Computed values

formula, symmetry, system, theory, remark, result
TiVPt3Si5, "P3m1, no. 156", "iron-for-platinum substitution (site 3 of 3), 1 in 9", OFR2, doubtful: it includes the strain energy of another functional's geometry, substitution energy -0.11 eV
LaNiRuGe2, "I-4m2, no. 119", "neutral antisite nickel on the ruthenium sublattice, 25-atom cell, from the pure elements", vdW-DF2, doubtful: it includes the strain energy of another functional's geometry, defect formation enthalpy ΔHf -0.32 eV
KNbO3, Pm, "As substituting for Nb, 1 in 8", r2SCAN meta-GGA, "doubtful: the cells may differ in a second way, such as a distortion that only some of them made, so their differences needn't come from the stated change", theoretical largest spacing between adjacent energy levels near the Fermi level 2.139 eV; theoretical energy gap between occupied and unoccupied states 2.139 eV
2H-BaNiO3, -, -, M06-SX, -, theoretical largest spacing between adjacent energy levels near the Fermi level 3.641 eV; theoretical energy gap between occupied and unoccupied states 3.641 eV
WIr8, I4/mmm, -, r2SCAN+SOC, doubtful: it includes the strain energy of another functional's geometry, formation enthalpy -0.16 eV per atom
Nb8Ru, -, "(101)-oriented slab, about 9 Å thick ({310} on the underlying cubic axes), with Ta for the outermost Nb", DFT (PBEsol), -, mean nearest-neighbor separation 2.648 Å; vertical height h between the lowest and highest atoms 7.888 Å; shortest interatomic distance between a substituted site and the remainder of the film 2.538 Å
Y4InS3, "I4/mmm, no. 139", -, r2SCAN meta-GGA, -, crystallographic density Dx 5.010 g/cm3; mean nearest-neighbor separation 2.823 Å; unit-cell edge length a 5.734 Å; c-axis length 11.43 Å; mean nearest-neighbour (NN) distance of sulfur for a coordination number of 6 2.854 Å
CaSn2Te3, -, "(001)-oriented slab, about 13 Å thick ({110} on the underlying cubic axes)", HSE06 hybrid DFT, -, E_vac − E_CBM 4.47 eV
PtGeTe, "Pca21, no. 29", "neutral antisite tellurium on the germanium sublattice, 24-atom cell, from the pure elements", rVV10, doubtful: it includes the strain energy of another functional's geometry, defect formation enthalpy ΔHf 1.54 eV
RhPd3, "I4/mmm, no. 139", "platinum-for-palladium substitution (site 1 of 2), 1 in 24", r2SCAN meta-GGA, -, spin polarization near EF -22.63 %
SiTe, "Cmc21, no. 36", "two-dimensional crystal, 3 layers", rVV10, -, ionization potential (IP) 4.57 eV
Ca4Fe4P4CN3, "I4mm, no. 107", -, r2SCAN+rVV10, -, volume 13.4 Å³/atom
Zr2Ti2BiSb, "I4mm, no. 107", "(100) slab, 6.0 Å film", DFT-LDA, -, work function φ 3.50 eV
Nb5Cr4Fe, "P4/mmm, no. 123", "(101) slab, 9.0 Å film", HSE06 hybrid DFT, -, theoretical energy band gap 0.00 eV
ordered Si0.5Sn0.5, "Pnnm, no. 58", "(001) slab, 10.6 Å film, hydrogen-capped", HSEsol, -, ionization potential (IP) 5.00 eV
Sc3Sb2S, "P-3m1, no. 164", "(11-20) slab, 7.8 Å film", DFT (PBEsol), -, density of states within about 0.2 eV of the Fermi energy 0.421 states/eV per atom